zinc-blende gallium bismide, (110) slab, 6.7 Å thick layer
functional: DFT (PBEsol)
density of states within about 0.2 eV of the Fermi level: 0.168 states/eV per atom

Al4 As1 Ga1 Sb4 [P1], (010) slab, 6.5 Å thick layer
functional: DFT (PBE)
surface energy: 0.6 J/m2

Hf1 Se4 Sn1 [C2/m]
functional: HSE06@PBE
calculated band gap: 1.0 eV

Cd1 Mg2 O4 Zn1 [P4mm]
functional: DFT (PBEsol)
volume: 11 Å³/atom

Al1 As3 Ga2 [Cm], neutral arsenic vacancy (V$_\text{As}$) (next to 1 Al and 3 Ga), 30-atom simulation cell
functional: DFT (PBEsol)
calculated widest gap near the Fermi level: 0.535 eV
calculated gap between filled and empty levels: 0.000 eV

Ga3 Se1 Te2, neutral gallium vacancy (V$_\text{Ga}$) (site 6 of 6) in a sheet, 36-atom simulation cell
functional: DFT (PBEsol)
remark: doubtful
ionization potential: 5.1 eV

TiCrN2 [P4/mmm], Mn substituting for Cr, 1 in 8
functional: DFT (PBEsol)
substitution energy: 0.3 eV

anti-PbCl2-type dirubidium sulfide, (010) slab, 7.6 Å thick layer
functional: PBE+D3
remark: doubtful: it includes the strain energy of another functional's geometry
surface energy: 0.5 J/m2

cubic lithium iodide
functional: DFT (PBE)
lattice constant a: 6.017 Å
density: 4.081 g/cm³
mean distance to the nearest neighbour: 3.009 Å
shortest distance between two atoms: 3.009 Å
lab value: a = 6 Å (rock salt, X-ray diffraction), density = 4.061 g/cm³ (NaCl structure, 298 K, X-ray density, X-ray diffraction)

Cs$_2$SeBr$_6$ (cesium hexabromoselenate(IV)) [Fm$\bar{3}$m], (111) slab, 18.5 Å thick layer
functional: SCAN
remark: doubtful: it includes the strain energy of another functional's geometry
surface energy: 0.1 J/m2

Br1 Fe1 Mn1 P1 [Pmm2], 2D sheet, 4 monolayers
functional: r2SCAN+rVV10
remark: doubtful
work function: 5.5 eV

In2GaAl2P5 [Cm], (010) surface, 7.9 Å film
functional: WC
remark: doubtful: it includes the strain energy of another functional's geometry
surface energy: 0.8 J/m2